compound; system; method; remark; result
InGaZnO4 in the amorphous phase; "In atom (bonded to 6 O; 3.99 Å from the defect) at an O vacancy holding two H (charge 0; as two H on metals; the missing O was bonded to 3 In and 1 Zn; nearest metals In at 1.8 Å, Zn at 2.0 Å, In at 2.2 Å, In at 2.6 Å and Ga at 3.5 Å)"; LAK on r2SCAN geometries; "such values missed their lab check, which had only other elements; a learned potential made the glass; includes a lasting rearrangement of the glass"; ¹¹⁵In NMR quadrupolar coupling parameter C_Q -289 MHz
amorphous indium gallium zinc oxide with an atomic ratio of In:Ga:Zn = 3:1:2; "In atom (with a share of the trapped electrons; neighbours O at 2.23, 2.25, 2.28 and 2.30 Å; nearest metal Zn at 3.10 Å; 1.66 Å from the defect) at an O vacancy holding one H (charge -1; as H on metal; the missing O was bonded to 3 In and 1 Zn; nearest metals In at 1.7 Å, In at 2.1 Å, In at 2.5 Å, In at 2.7 Å and Zn at 3.7 Å)"; HSE06 on r2SCAN geometries; "such values missed their lab check, which had only other elements; a learned potential made the glass; it may ionize in a larger cell; metals trap two of the electrons, and in HSE06 such forms are almost never as stable as charge +1; the sign means little, as η is near 1"; "¹¹⁵In NMR quadrupolar coupling parameter C_Q 88 MHz; EFG tensor asymmetry 0.73"
amorphous In2O3; "In atom (bonded to 5 O; 3.79 Å from the defect) at interstitial H (charge -1; as H on metal; nearest metals In at 1.9 Å, In at 1.9 Å, In at 2.6 Å, In at 2.6 Å and In at 3.8 Å)"; r2SCAN meta-GGA; "such values missed their lab check, which had only other elements; a learned potential made the glass; usually not the lowest form at this charge"; "¹¹⁵In NMR quadrupolar coupling parameter C_Q -356 MHz; EFG tensor asymmetry 0.57"
amorphous indium gallium zinc oxide with an atomic ratio of In:Ga:Zn = 4:1:1; In atom (bonded to 6 O at 2.08 to 2.30 Å), pristine, quenched model 1; LAK on r2SCAN geometries; "such values missed their lab check, which had only other elements; a learned potential made the glass"; ¹¹⁵In NMR quadrupolar coupling parameter C_Q -193 MHz
amorphous indium gallium zinc oxide with an atomic ratio of In:Ga:Zn = 10:1:1; "In atom (bonded to 6 O; 3.96 Å from the defect) at interstitial H (charge +1; as a hydroxyl; nearest metals Zn at 2.2 Å, In at 2.6 Å, In at 2.7 Å, In at 2.8 Å and In at 2.9 Å)"; LAK on r2SCAN geometries; "such values missed their lab check, which had only other elements; a learned potential made the glass"; ¹¹⁵In NMR quadrupolar coupling parameter C_Q 80 MHz
amorphous In-Ga-Zn oxide (In:Ga:Zn = 2:1:2); "In atom (bonded to 5 O; 2.52 Å from the defect) at an O vacancy holding one H (charge -1; as H on metal; the missing O was bonded to 1 In, 1 Ga and 2 Zn; nearest metals Ga at 1.5 Å, In at 1.9 Å, Zn at 2.2 Å, In at 3.0 Å and In at 3.6 Å)"; HSE06 on r2SCAN geometries; "such values missed their lab check, which had only other elements; a learned potential made the glass; metals trap two of the electrons, and in HSE06 such forms are almost never as stable as charge +1; the sign means little, as η is near 1"; ¹¹⁵In NMR quadrupolar coupling parameter C_Q -350 MHz
amorphous indium gallium zinc oxide with an atomic ratio of In:Ga:Zn = 4:2:3; In atom (bonded to 5 O at 2.12 to 2.16 Å) (the lower in coupling of 2 such), pristine, quenched model 6; HSE06 on r2SCAN geometries; "such values missed their lab check, which had only other elements; a learned potential made the glass"; ¹¹⁵In NMR quadrupolar coupling parameter C_Q -135 MHz
amorphous In-Ga oxide (In:Ga = 3:1); In atom (bonded to 5 O at 2.06 to 2.22 Å), defect-free, quenched sample 3; r2SCAN meta-GGA; "such values missed their lab check, which had only other elements; a learned potential made the glass"; "¹¹⁵In NMR quadrupolar coupling parameter C_Q 185 MHz; EFG tensor asymmetry 0.71"
amorphous indium gallium zinc oxide with an atomic ratio of In:Ga:Zn = 2:1:1; In atom (bonded to 6 O at 2.13 to 2.39 Å), pristine, quenched model 2; r2SCAN meta-GGA; "such values missed their lab check, which had only other elements; a learned potential made the glass"; "¹¹⁵In NMR quadrupolar coupling parameter C_Q 143 MHz; EFG tensor asymmetry 0.20"
amorphous indium gallium zinc oxide with an atomic ratio of In:Ga:Zn = 1:3:2; "In atom (bonded to 5 O; 3.64 Å from the defect) at interstitial H (charge +1; as a hydroxyl; nearest metals Zn at 2.4 Å, Zn at 2.5 Å, In at 2.6 Å, Zn at 2.7 Å and Zn at 3.0 Å)"; HSE06 on r2SCAN geometries; "such values missed their lab check, which had only other elements; a learned potential made the glass"; ¹¹⁵In NMR quadrupolar coupling parameter C_Q -268 MHz
amorphous In-Ga oxide (In:Ga = 1:1); "In atom (bonded to 6 O; to 7 O without the defect; 3.28 Å from the defect) at interstitial H (charge -1; as a hydroxyl; nearest metals Ga at 2.4 Å, Ga at 2.5 Å, In at 2.7 Å, In at 2.7 Å and Ga at 2.7 Å)"; HSE06 on r2SCAN geometries; "such values missed their lab check, which had only other elements; a learned potential made the glass; metals trap two of the electrons, and in HSE06 such forms are almost never as stable as charge +1; includes a lasting rearrangement of the glass"; ¹¹⁵In NMR quadrupolar coupling parameter C_Q -174 MHz